First-principles data

| Crystal | Space group | System | Method | Remark | Result |
|---|---|---|---|---|---|
| diamond cubic Si | - | Cd_i center, net spin moment: 1 μB for charge +1, 0 μB for charge 0, metastable defect configuration for charge +1 | DD-r²SCAN + one-dimensional multiphonon theory with HSE06 coupling | one charge is never the lowest (negative U); one vibration describes it poorly; such values missed their lab check badly, and real capture can be far faster | direct nonradiative multiphonon hole capture cross section at room temperature, initial charge state 0 2.3e-17 cm² |
| gas-phase reaction HfCp(NMe2)3 + NH3 → HfCp(NH2)(NMe2)2 + HNMe2 | - | - | ωB97M-V//PBE0-D3(BJ) | not checked against measurements; the barrier from the reactants' complex may be much higher | H_TS − ΣH(separated reactants) at 298 K, one step 28.9 kJ/mol; ΔG‡ (298 K, 1 bar), one step, relative to separated reactants 81 kJ/mol; ΔG‡ (500 K, 1 bar), one step, relative to separated reactants 115 kJ/mol; ΔG‡ (700 K, 1 bar), one step, relative to separated reactants 148 kJ/mol |
| B1 MgO | - | P_O center, charge state 0, total spin 1/2, approximate point group D3d (-3m) | r²SCAN on HSE06 geometries | - | sum of Mg atomic spin populations 0.15 electrons; sum of O atomic spin populations 0.27 electrons; sum of P atomic spin populations 0.58 electrons |
| beta-Ga2O3 | - | C_i center, charge +2, C1 symmetry, local vibrational mode: the highest of 3, mainly a stretch of O-C | RPBE at r²SCAN's lattice | its lab check passed, but had no case like this | harmonic vibrational frequency 1459 cm^-1 |
| slab model of the antipolar orthorhombic Pbca ZrO2 (001) surface (free-standing, 6 cation layers) | - | hkl in the 10.1 × 5.3 × 5.1 Å cell setting, 5 H2O/53 Å² adsorbed on each face | r²SCAN+rVV10 | not checked against measurements; some molecules are loosely bound and turn easily; sensitive to the arrangement of H | absolute vacuum-level difference between the two surfaces 1.04 eV; ionization energy shift with respect to the bare film (referenced to the bulk band edge, average of both faces) -1.13 eV |
| individual Fe atom on free-standing graphene with a pore-6 defect (six atoms of one ring removed), its 6 edge atoms each decorated with a single F | - | - | rev-vdW-DF2 on r²SCAN+rVV10 geometries | not checked against measurements; a trap on the path costs more to leave; assumes that the spin changes freely | penetration barrier through the sheet from the landing site 0.46 eV |
| one Rh atom on free-standing monolayer 1H-MoS2 with a vacancy of one Mo and three of its S neighbours (cut from the upper face) | - | - | rev-vdW-DF2 on r²SCAN+rVV10 geometries | the same calculation in r2SCAN+rVV10 missed its lab check; the top is a crossing of two electronic states | energy at the top of the pass-through barrier, relative to the atom far from the sheet -6.85 eV; energy of the penetration transition state referenced to the adatom on the pristine sheet -3.56 eV |
| amorphous HfO2 with 6.7 OH per nm² | - | (cyclopentadienyl)tris(dimethylamido)hafnium adsorbed on a full inhibitor layer of isopropanol (bound by iPrOH + OH* → C3H7O* + H2O; 5.0 per nm²), 1.19 nm² cell | ωB97M-V//r²SCAN+rVV10 | not checked against measurements; one patch of a glass that a learned potential made | adsorption energy of the intact molecule, negative when bound -0.89 eV |
| bare W(110) | - | C atom (in CH3Al; bonded to 3 H and Al) of reacted AlMe3 (split into CH3Al (on W) and 2 × CH3 (on W)), coverage 0.88 per nm² | PBEsol ΔSCF on r²SCAN+rVV10 geometries | not checked against measurements; other products may be lower | C 1s binding energy shift relative to C bonded to 3 H and Al in gas-phase trimethylaluminum, with the work function of the adsorbate-free surface added -1.06 eV |
| inward hopping of O at the Si termination of tetragonal WSi2(112) | - | 1.2 × 10¹⁴ O atoms/cm², from the preferred adsorption site to the preferred site up to 2.15 Å below the surface | RPBE on rescaled rev-vdW-DF2 geometries | not checked against measurements | overall barrier height excluding zero-point energy 2.97 eV |
| gaseous SiCl4(NHMe2) | - | name: tetrachloro(dimethylamine)silicon | ωB97M-V//ωB97X-D3(BJ) | - | negative of the cation's reorganisation energy from the neutral geometry (cation fragments into a loose complex) -2.16 eV |
| wurtzite GaN | - | Sb_Ga center, most stable configuration of each charge state | DD-r²SCAN | not checked against measurements | defect relaxation volume for q = 0 11.3 Å3; slope of the defect formation energy versus biaxial strain in the (001) plane (tensile positive) for charge state 0 -131 meV/%; ∂E_form/∂ε for [100] uniaxial loading with free lateral relaxation, tensile strain positive, charge 0 -44 meV/% |
| first intermediate in the aqueous cleavage of the B-O bond of B(OH)2-OSi(OH)3 (a cluster model of borosilicate glass) by NH2OH (by its O) | - | 3 further explicit waters, etchant at 1 mol/L, associative path; at this point: adduct | ωB97M-V/SMD//B3LYP-D4 | - | WBI of the B–O bond to the leaving group 0.80; intrinsic atomic orbital partial charge on the central boron atom 0.87 e; IAO charge q(O) of the leaving atom -0.90 e |
| hydroxylated bixbyite In2O3(111), with 3.4 bridging OH per nm² | - | C atom (in C9H24HfN3; bonded to 3 H and N; C-N 1.46 Å; one of 2 alike) of the adsorbed product of the step O-H* + Hf(NEtMe)4 → O-Hf(NEtMe)3* + HNEtMe, coverage 0.56 per nm² | PBEsol ΔSCF on r²SCAN+rVV10 geometries | its lab check passed, but had no case like this; the product may have lower forms | E_B(C 1s) (adsorbate-free surface E_vac = 0, calibrated to one experimental line) 289.81 eV |
| NbP | No. 109 | substrate-free layer, 0.44 nm thick, parallel to the (112) plane, asymmetric slab of 4 atomic layers, Nb-terminated top surface | PBEsol on rescaled r²SCAN geometries | - | g(E_F), electronic density of states per atom at the Fermi level 0.134 states/(eV atom) |
| an adlayer of acac on Si-terminated PtSi(011) (axes b < a < c) | - | 1.58 nm² cell, acac: acetylacetonate | optB88-vdW//rev-vdW-DF2 | not checked against measurements | average formation energy per adsorbate at a coverage of 0.6 nm⁻², relative to gas-phase CH4, H2O and H2 3.16 eV; average formation energy per adsorbate at a coverage of 1.3 nm⁻², relative to gas-phase CH4, H2O and H2 3.17 eV; average formation energy per adsorbate at a coverage of 1.9 nm⁻², relative to gas-phase CH4, H2O and H2 3.17 eV; average formation energy per adsorbate at a coverage of 3.8 nm⁻², relative to gas-phase CH4, H2O and H2 3.57 eV; average formation energy per adsorbate at a coverage of 4.4 nm⁻², relative to gas-phase CH4, H2O and H2 3.80 eV |